DFT results

| compound | symmetry | system | functional | remark | electron effective mass [m_e] |
|---|---|---|---|---|---|
| Hf2SnPtS8 | P2/m | -2.4% uniaxial strain along [100], other dimensions held | PBE+D3(BJ) | - | 0.45 |
| In$_{2}$GaAlO$_{6}$ | Cm | +0.75% uniaxial deformation along [010] | DFT-LDA | - | 0.24 |
| LaLuAl$_{2}$O$_{6}$ | Imm2 | - | DFT (PBEsol) | - | 0.84 |
| SrBiCuS$_{3}$ | Cmcm | - | AM05 | doubtful | 0.38 |
| CsAsF6 | R-3 | - | DFT-LDA | - | 0.85 |
| Sn2F3I | Cmcm | +1% uniaxial strain along [100], other dimensions held | DFT (PBEsol) | - | 0.39 |
| Ca$_{2}$PbSnO$_{6}$ | I4/m | - | DFT (PBE) | - | 0.19 |
| alpha-quartz GeO$_{2}$ | - | - | LDA+U | - | 0.43 |